{"compound": "MgAgIn", "space_group": "P-6m2, No. 187", "method": "r²SCAN", "orbital-resolved DOS at EF for Ag 4d (eV⁻¹ per Ag atom)": 0.042, "orbital-resolved DOS at EF for In 5s (eV⁻¹ per In atom)": 0.075, "orbital-resolved DOS at EF for In 5p (eV⁻¹ per In atom)": 0.45}